Simulation summary

- L12 MnPt3 (Pm-3m): GGA-PBEsol (remark: doubtful) spin polarization around the Fermi energy 38.52 %